formula	space group	functional	in-plane strain for the best simple symmetry-conserving match to (001)-oriented MgAl$_{2}$O$_{4}$ [%]
Co$_{5}$Fe$_{4}$Mn	No. 83	DFT (r2SCAN)	10.2
RhCo$_{4}$Fe$_{5}$	No. 123	DFT (r2SCAN)	0.2